Mo3TaN4 (C2/m) / GGA-PBEsol / atomic volume: 10.0 Å³/atom